Computed values

We ran LAK on cubic PtMgLiSb [No. 216] and found that its density of states within about 0.4 eV of the Fermi level is 0.106 states/eV per atom.

When Cd at the Au position (Cd_Au) in rhombohedral InAuPdLa [No. 160] (1 in 8) is calculated with SOGGA (remark: doubtful: it includes the strain energy of another functional's geometry), the substitution energy is 0.66 eV.

When rhombohedral PbSnAlNaO₆ [No. 146] is calculated with DSH, the calculated band gap is 2.81 eV.

We ran r2SCAN on a neutral Li interstitial defect (Liᵢ) in triclinic Al₂Ga₃InAs₆ [No. 1] (36-atom cell) and found that its largest shift of a host atom is 0.101 Å.

We ran PBEsol on a neutral Ru-on-Ta antisite in TaRuPtPd [Pmmm] (32-atom cell, from the pure elements) and found that its defect formation energy is 3.47 eV.

We ran mBEEF on cubic SnAg₇ [No. 225] (remark: doubtful) and found that its density of states within about 0.4 eV of the Fermi level is 0.276 states/eV per atom.

When tetragonal RuNdAsO [No. 129] is calculated with PBEsol+SOC, the density of states within about 0.2 eV of the Fermi level is 1.542 states/eV per atom, the largest spin moment on one atom is 2.824 μB and the largest orbital moment on one atom, in size is 2.272 μB.

We ran PBEsol on Ge at the Bi position (Ge_Bi) in triclinic VBiZn₂O₆ [No. 2] (1 in 4) and found that its substitution energy is 0.86 eV.

When CuAl3 [R-3m] is calculated with OFR2, the density of states within about 0.4 eV of the Fermi level is 0.381 states/eV per atom.

We ran PBEsol on monoclinic AuAg₂RbSe₂ [No. 12] and found that its mean electron mass is 0.34 m_e.

We ran PET-OMat-S (machine-learned potential) on a (112̄0)-oriented surface of trigonal Ni₃Pd₄Co [No. 156] (6.6 Å film) and found that its surface energy is 1.64 J/m2.

When a neutral O-site vacancy (v_O) (site 2 of 3) in monoclinic barium metavanadate [No. 12] (27-atom cell, from the pure elements) is calculated with HSE06 (remark: doubtful: it includes the strain energy of another functional's geometry), the defect formation energy is 3.76 eV.

When Bi substituting for Se (site 3 of 4) in Ta3RuSe8 [Cm] (1 in 16) is calculated with rVV10 (remark: doubtful: it relaxed to a cell whose proportions differ from the given one's by over 8%), the substitution energy is 2.16 eV.

We ran rev-vdW-DF2 on the (100) surface of Zr2AlSi2 [Immm] (7.7 Å film) and found that its density of states within about 0.2 eV of the Fermi level is 0.576 states/eV per atom.

When a neutral Mn-site vacancy (V_Mn) in tetragonal MnCrNb₂ [No. 123] (32-atom cell) is calculated with r2SCAN, the mean outward shift of the defect site's first shell of neighbours is -0.046 Å and the largest shift of a host atom is 0.046 Å.

When tetragonal rubidium hexaiodopalladate [No. 87] is calculated with PBEsol (remark: doubtful: it relaxed to a cell whose proportions differ from the given one's by over 8%), the lowest optical phonon at the zone centre (negative if imaginary) is 34.01 cm⁻¹.

We ran r2SCAN on tetragonal AgNbHf [No. 129] and found that its lattice constant a is 3.410 Å, its lattice constant c is 9.718 Å, its density is 11.14 g/cm³, its mean distance to the nearest neighbour is 2.867 Å and its shortest distance between two atoms is 2.840 Å.

When a (001)-oriented surface of tetragonal SnPt₈ [No. 139] (5.9 Å film) is calculated with PET-MAD-S 1.6 (machine-learned potential), the surface energy is 1.85 J/m2.

We ran PBEsol+DMFT on monoclinic VCsP₂S₇ [No. 5] and found that its largest lasting moment of a d shell in the paramagnet is 2.052 μB and its largest instantaneous moment of a d shell is 2.357 μB.

We ran SCAN on Ta2Nb2As7P [P1] and found that its calculated band gap is 0.00 eV.

We ran WC on a (110)-oriented surface of tetragonal AlInTi₂ [No. 123] (4.1 Å film) and found that its density of states within about 0.2 eV of the Fermi level is 2.217 states/eV per atom.

When In at the Ca position (In_Ca) in orthorhombic calcium orthostannate [No. 55] (1 in 8) is calculated with AM05 (remark: doubtful: it includes the strain energy of another functional's geometry), the substitution energy is 4.62 eV.

When neutral antisite I on the Cl sublattice (I_Cl) in trigonal Y₂H₂ClI₃ [No. 156] (32-atom cell, from the pure elements) is calculated with rVV10, the defect formation energy is 0.99 eV.

When Ge2Ga2Bi2SeS [Pm] is calculated with HSE12s (remark: doubtful: it includes the strain energy of another functional's geometry), the energy of mixing from GeGaBiSe and GeGaBiS in the P3m1 structure is -1.030 meV/atom.